[r²SCAN+U] La2MnSiO6 (R-3, no. 148): net spin moment = 0.00 μB/atom